DFT results

r²SCAN+rVV10 gives the reaction Zr-O-H* + InMe3 → Zr-O-InMe2* + CH4 (next cycle's ligand exchange; following O-H* + ZrCl4 → O-ZrCl3* + HCl and then O-ZrCl3* + H2O → O-ZrCl2(OH)* + HCl and then O-ZrCl2(OH)* + H2O → O-ZrCl(OH)2* + HCl and then O-ZrCl(OH)2* + H2O → O-Zr(OH)3* + HCl; the grafted Zr is bonded to one O and one OH of the surface) on α-cristobalite SiO2(101) with a single-silanol surface concentration of 4.9 × 10¹⁴ cm⁻² (calculated in a cell of 1.63 square nanometers) (remark: this method missed its lab check on barriers) an intrinsic activation energy (adsorbed state to transition state) of 0.51 eV, a barrier height measured from the separated reactants of -0.42 eV and an overall E_a (max. rise from any state to a later state, incl. desorption) of 0.51 eV.